Relaxed structures from a DFT study of COOH adsorbed on Ru(0001) precovered with 2.0 CH2CHCHCH2 per nm²

They can include metastable forms and reference structures, such as a clean host or a free molecule. Learned potentials proposed many of the starting structures, and made any amorphous part.

A slab (C9H13O2Ru64), relaxed in rev-vdW-DF2 with the first 32 atoms held:
88
Lattice="10.8425 0 0 -5.4212 9.3898 0 0 0 22.5" pbc="T T F"
Ru 0 1.565 6
Ru 2.711 1.565 6
Ru 5.421 1.565 6
Ru 8.132 1.565 6
Ru -1.355 3.912 6
Ru 1.355 3.912 6
Ru 4.066 3.912 6
Ru 6.777 3.912 6
Ru -2.711 6.26 6
Ru 0 6.26 6
Ru 2.711 6.26 6
Ru 5.421 6.26 6
Ru -4.066 8.607 6
Ru -1.355 8.607 6
Ru 1.355 8.607 6
Ru 4.066 8.607 6
Ru 1.355 0.783 8.138
Ru 4.066 0.783 8.138
Ru 6.777 0.783 8.138
Ru 9.487 0.783 8.138
Ru 0 3.13 8.138
Ru 2.711 3.13 8.138
Ru 5.421 3.13 8.138
Ru 8.132 3.13 8.138
Ru -1.355 5.477 8.138
Ru 1.355 5.477 8.138
Ru 4.066 5.477 8.138
Ru 6.777 5.477 8.138
Ru -2.711 7.825 8.138
Ru 0 7.825 8.138
Ru 2.711 7.825 8.138
Ru 5.421 7.825 8.138
Ru 8.15 1.547 10.245
Ru -4.074 8.62 10.235
Ru -1.344 8.597 10.249
Ru 2.722 1.549 10.293
Ru -0.002 1.571 10.279
Ru 5.426 1.563 10.272
Ru -1.338 3.906 10.257
Ru 1.368 3.898 10.26
Ru 4.069 3.911 10.263
Ru 6.789 3.908 10.265
Ru -2.705 6.259 10.281
Ru 0.01 6.262 10.28
Ru 2.717 6.255 10.259
Ru 5.427 6.264 10.292
Ru 1.363 8.6 10.273
Ru 4.079 8.601 10.278
Ru 1.342 0.786 12.343
Ru 6.822 0.777 12.309
Ru 9.476 0.79 12.328
Ru 2.724 3.107 12.321
Ru 5.428 3.112 12.3
Ru -1.33 5.467 12.317
Ru 6.8 5.452 12.343
Ru 0.039 7.866 12.325
Ru 2.725 7.869 12.314
Ru 5.413 7.85 12.336
Ru 4.118 0.8 12.435
Ru -0.009 3.116 12.353
Ru 8.101 3.136 12.39
Ru 1.35 5.501 12.386
Ru 4.08 5.487 12.374
Ru -2.696 7.831 12.368
C 7.7 3.804 14.25
C 0.174 4.702 14.183
C -3.796 8.616 14.169
C 2.694 4.711 14.328
H 1.463 0.328 14.364
H 0.161 3.589 14.388
H 2.663 3.588 14.371
O 7.145 4.932 14.441
C 3.973 5.333 14.544
C 1.429 5.37 14.509
C -2.473 8.098 14.472
C -1.3 8.965 14.457
C 4.106 0.999 14.61
H -0.726 5.16 14.632
H 6.195 8.044 14.587
H -0.343 8.453 14.665
H 4.786 4.699 14.911
H 3.19 1.458 14.993
H 5.023 1.467 14.976
H 1.409 6.323 15.047
H 3.954 6.328 15.004
H -2.398 7.137 14.991
H 8.413 2.288 15.079
O 8.024 3.138 15.382

A slab (C9H13O2Ru64), relaxed in rev-vdW-DF2 with the first 32 atoms held:
88
Lattice="10.8425 0 0 -5.4212 9.3898 0 0 0 22.5" pbc="T T F"
Ru 0 1.565 6
Ru 2.711 1.565 6
Ru 5.421 1.565 6
Ru 8.132 1.565 6
Ru -1.355 3.912 6
Ru 1.355 3.912 6
Ru 4.066 3.912 6
Ru 6.777 3.912 6
Ru -2.711 6.26 6
Ru 0 6.26 6
Ru 2.711 6.26 6
Ru 5.421 6.26 6
Ru -4.066 8.607 6
Ru -1.355 8.607 6
Ru 1.355 8.607 6
Ru 4.066 8.607 6
Ru 1.355 0.783 8.138
Ru 4.066 0.783 8.138
Ru 6.777 0.783 8.138
Ru 9.487 0.783 8.138
Ru 0 3.13 8.138
Ru 2.711 3.13 8.138
Ru 5.421 3.13 8.138
Ru 8.132 3.13 8.138
Ru -1.355 5.477 8.138
Ru 1.355 5.477 8.138
Ru 4.066 5.477 8.138
Ru 6.777 5.477 8.138
Ru -2.711 7.825 8.138
Ru 0 7.825 8.138
Ru 2.711 7.825 8.138
Ru 5.421 7.825 8.138
Ru 8.139 1.544 10.239
Ru -0.002 1.565 10.287
Ru 2.707 1.552 10.266
Ru 5.422 1.559 10.282
Ru -1.344 3.905 10.259
Ru 1.356 3.905 10.274
Ru 4.072 3.903 10.256
Ru 6.784 3.901 10.266
Ru -2.71 6.248 10.272
Ru 0.009 6.253 10.275
Ru 2.711 6.26 10.256
Ru 5.428 6.266 10.267
Ru -4.06 8.608 10.279
Ru -1.348 8.607 10.262
Ru 1.37 8.599 10.28
Ru 4.077 8.592 10.271
Ru 1.328 0.808 12.334
Ru 6.786 0.797 12.308
Ru 9.498 0.814 12.317
Ru -0.021 3.114 12.332
Ru 2.681 3.133 12.323
Ru 5.432 3.103 12.306
Ru 1.348 5.429 12.349
Ru -1.31 5.47 12.32
Ru 6.77 5.451 12.337
Ru 0.013 7.807 12.32
Ru 5.42 7.858 12.333
Ru 4.077 0.8 12.399
Ru 8.115 3.137 12.411
Ru 4.06 5.458 12.353
Ru -2.697 7.81 12.369
Ru 2.707 7.858 12.407
C 2.751 4.867 14.166
C -1.416 7.197 14.18
C 7.701 3.849 14.256
O 7.027 4.914 14.431
H 1.744 5.336 14.384
C 3.858 7.131 14.431
H -0.408 7.655 14.381
C 2.986 0.101 14.476
C 3.92 5.684 14.463
C -2.555 8.047 14.488
C 4.209 0.84 14.573
H 2.755 3.848 14.598
H -1.446 6.179 14.607
H 4.822 7.641 14.627
C 2.67 7.921 14.577
H 2.05 0.648 14.69
H 5.103 0.319 14.931
H 4.787 5.227 14.949
H 2.811 8.944 14.94
H 4.131 1.863 14.955
H 1.786 7.429 14.993
H -3.42 7.604 14.99
H 8.647 2.484 15.11
O 8.119 3.26 15.399

A slab (C9H13O2Ru64), relaxed in rev-vdW-DF2 with the first 32 atoms held:
88
Lattice="10.8425 0 0 -5.4212 9.3898 0 0 0 22.5" pbc="T T F"
Ru 0 1.565 6
Ru 2.711 1.565 6
Ru 5.421 1.565 6
Ru 8.132 1.565 6
Ru -1.355 3.912 6
Ru 1.355 3.912 6
Ru 4.066 3.912 6
Ru 6.777 3.912 6
Ru -2.711 6.26 6
Ru 0 6.26 6
Ru 2.711 6.26 6
Ru 5.421 6.26 6
Ru -4.066 8.607 6
Ru -1.355 8.607 6
Ru 1.355 8.607 6
Ru 4.066 8.607 6
Ru 1.355 0.783 8.138
Ru 4.066 0.783 8.138
Ru 6.777 0.783 8.138
Ru 9.487 0.783 8.138
Ru 0 3.13 8.138
Ru 2.711 3.13 8.138
Ru 5.421 3.13 8.138
Ru 8.132 3.13 8.138
Ru -1.355 5.477 8.138
Ru 1.355 5.477 8.138
Ru 4.066 5.477 8.138
Ru 6.777 5.477 8.138
Ru -2.711 7.825 8.138
Ru 0 7.825 8.138
Ru 2.711 7.825 8.138
Ru 5.421 7.825 8.138
Ru 4.07 3.898 10.225
Ru 2.723 6.262 10.249
Ru 0.001 1.566 10.282
Ru 2.71 1.556 10.272
Ru 5.435 1.568 10.268
Ru 8.139 1.552 10.261
Ru -1.347 3.916 10.257
Ru 1.357 3.92 10.279
Ru 6.782 3.908 10.263
Ru -2.71 6.251 10.28
Ru 0.01 6.256 10.288
Ru 5.423 6.27 10.284
Ru -4.06 8.61 10.272
Ru -1.356 8.598 10.256
Ru 1.354 8.602 10.273
Ru 4.073 8.612 10.272
Ru 6.794 0.773 12.335
Ru 9.465 0.788 12.326
Ru -0.01 3.125 12.318
Ru 2.706 3.141 12.318
Ru 5.408 3.138 12.305
Ru -1.349 5.488 12.309
Ru 6.787 5.488 12.348
Ru -2.736 7.803 12.335
Ru 0.003 7.848 12.334
Ru 2.73 7.85 12.322
Ru 5.394 7.845 12.317
Ru 1.325 0.788 12.395
Ru 4.089 0.801 12.385
Ru 8.126 3.163 12.403
Ru 1.319 5.505 12.434
Ru 4.057 5.483 12.376
C 3.879 4.129 14.154
C -0.198 9.306 14.178
H 3.004 3.426 14.315
C 7.739 3.872 14.257
H -2.705 8.177 14.335
C -2.726 9.312 14.287
O 7.091 4.947 14.445
H -0.202 8.185 14.36
C 3.964 0.578 14.496
C 3.618 5.516 14.483
C 2.256 6.045 14.481
H 6.118 0.361 14.647
C 1.42 0.536 14.562
H 4.797 3.689 14.583
C 1.058 5.269 14.593
H 2.187 7.118 14.725
H 1.131 4.227 14.92
H -4.8 9.261 14.906
H 0.165 5.775 14.97
H 4.385 6.079 15.022
H 1.438 1.501 15.08
H 3.983 1.491 15.099
H 8.616 2.445 15.085
O 8.131 3.243 15.39
